First-principles data

According to r2SCAN+rVV10, interstitial Ni in ZnTe (remark: a lower state may be missing) has an unpaired-spin count for q = +1 of 1, an unpaired-spin count for q = 0 of 0.0 and a Ni local moment for q = +1 (PAW sphere) of 0.71 Bohr magnetons.
At the RPBE ΔSCF on r2SCAN+rVV10 geometries level, a C atom (bonded to 3 H and C; one of 2 alike) of gaseous isobutene (molecule in vacuo) shows a C 1s binding energy (referenced to the vacuum level, calibrated to one measured line) of 290.65 eV and an E$_B$(C 1s) − E$_B$(C 1s of C bonded to 4 H in gas-phase CH$_4$) of -0.19 eV.